At the r2SCAN+rVV10 level, the strontium cobalt antimonide Sr2CoSb2 (space group I-42d) shows a density of 5.24 g/cc, an energy relative to competing phases of 168 meV per atom and an E_coh of 3.64 eV atom⁻¹. In the lab, Ge3N4 (phase not stated) shows a density of 5.25 g/cm³ (300 K). According to DFT-r2SCAN, Ge3N4 (space group P63/m) has a density of 5.08 g/cc, an energy relative to competing phases of 50 meV per atom and an E_coh of 4.51 eV atom⁻¹. At the DFT-r2SCAN level, ordered PbHf0.25Ti0.75O3 (space group I4mm) shows a density of 8.40 g/cc, an energy relative to competing phases of 14 meV per atom and an E_coh of 5.88 eV atom⁻¹. At the DFT-r2SCAN level, BNiO3 (space group Cmcm) shows a density of 4.53 g/cc, an energy relative to competing phases of 108 meV per atom, an E_coh of 5.57 eV atom⁻¹ and an electronic DOS g(E_F) of 0.31 per eV per atom. According to DFT-r2SCAN, the yttrium tin germanide YSnGe (space group Cmcm) has a density of 6.50 g/cc, an energy relative to competing phases of -11 meV per atom, an E_coh of 4.43 eV atom⁻¹ and an electronic DOS g(E_F) of 0.40 per eV per atom. At the r2SCAN+rVV10 level, In3Li3Se4SiTe4 (space group Pc) shows a density of 4.54 g/cc, an energy relative to competing phases of 38 meV per atom and an E_coh of 3.30 eV atom⁻¹. According to DFT-r2SCAN, KBaScSiO5 (space group P63/mmc) has a density of 4.04 g/cc, an energy relative to competing phases of 46 meV per atom and an E_coh of 6.01 eV atom⁻¹. At the DFT-r2SCAN level, the aluminum hafnium nitride AlHf3N2 (space group P63/mmc) shows a density of 11.47 g/cc, an energy relative to competing phases of 31 meV per atom, an E_coh of 6.79 eV atom⁻¹ and an electronic DOS g(E_F) of 0.28 per eV per atom. Experimentally, Sn (I41/amd) has a cohesive energy of 3.12 eV per atom (sublimation energy). Experimentally, Sn (body-centred tetragonal, I41/amd) has a density of 7.28 g/cm³. According to r2SCAN+rVV10, type-VIII clathrate Sn has a density of 5.16 g/cc, an energy relative to competing phases of 96 meV per atom and an E_coh of 3.37 eV atom⁻¹. At the DFT-r2SCAN level, W5Mo11 (space group Pm) shows a density of 13.04 g/cc, an energy relative to competing phases of 4 meV per atom, an E_coh of 6.36 eV atom⁻¹ and an electronic DOS g(E_F) of 0.53 per eV per atom. In the lab, AsBiO4 (monoclinic, P21/c) shows a density of 7.14 g/cm³ (298 K). According to r2SCAN+D4, AsBiO4 (space group P21/m) has a density of 6.61 g/cc and an energy relative to competing phases of 22 meV per atom. According to r2SCAN+U, the lanthanum silver nickel oxide La16AgNi7O32 (space group P-1) has a density of 6.92 g/cc. According to DFT-PBEsol, Lu2O2Te (space group Amm2) has a density of 9.01 g/cc and an energy relative to competing phases of 34 meV per atom. At the DFT-r2SCAN level, PtCu2Si3 (space group P63/mmc) shows a density of 8.07 g/cc, an energy relative to competing phases of 340 meV per atom, an E_coh of 4.50 eV atom⁻¹ and an electronic DOS g(E_F) of 0.16 per eV per atom. At the DFT-r2SCAN level, AsCdInTe (space group Pmn21) shows a density of 5.64 g/cc, an energy relative to competing phases of 28 meV per atom and an E_coh of 2.60 eV atom⁻¹. At the r2SCAN+rVV10 level, ordered Sr0.5Ca0.5SnO3 (space group Pmc21) shows a density of 6.01 g/cc, an energy relative to competing phases of 11 meV per atom and an E_coh of 5.35 eV atom⁻¹. At the DFT-r2SCAN level, the lutetium niobium oxide LuNbO4 (space group I41/amd) shows a density of 6.55 g/cc, an energy relative to competing phases of 135 meV per atom and an E_coh of 6.98 eV atom⁻¹. According to r2SCAN+U, FH3Ni4O5 (space group P2/m) has a density of 5.06 g/cc and an energy relative to competing phases of 16 meV per atom. According to DFT-r2SCAN, the lutetium hafnium tantalum nitride LuHf2Ta4N8 (space group P2/m) has a density of 12.78 g/cc, an energy relative to competing phases of 118 meV per atom, an E_coh of 7.32 eV atom⁻¹ and an electronic DOS g(E_F) of 0.10 per eV per atom. At the DFT-r2SCAN level, the Ni-Cu-Ga compound NiCu12Ga3 (space group Im-3m) shows a density of 9.00 g/cc, an energy relative to competing phases of 45 meV per atom, an E_coh of 3.81 eV atom⁻¹ and an electronic DOS g(E_F) of 0.37 per eV per atom. At the DFT-r2SCAN level, the actinium copper oxide Ac2CuO4 (space group I4/mmm) shows a density of 9.46 g/cc, an energy relative to competing phases of -18 meV per atom and an E_coh of 6.02 eV atom⁻¹. At the DFT-r2SCAN level, Mg2Ti7O15 (space group P21/m) shows a density of 3.77 g/cc, an energy relative to competing phases of -1 meV per atom, an E_coh of 6.55 eV atom⁻¹ and an electronic DOS g(E_F) of 0.17 per eV per atom. In the lab, ThSi (Pnma) shows a density of 8.92 g/cm³ (theoretical density). At the r2SCAN+rVV10 level, the thorium silicide ThSi (space group I41/amd) shows a density of 8.89 g/cc, an energy relative to competing phases of 37 meV per atom, an E_coh of 6.27 eV atom⁻¹ and an electronic DOS g(E_F) of 0.56 per eV per atom. According to DFT-PBEsol, the lanthanum yttrium nitride LaY3N4 (space group P4/nmm) has a density of 6.25 g/cc, an energy relative to competing phases of 34 meV per atom and an electronic DOS g(E_F) of 0.03 per eV per atom.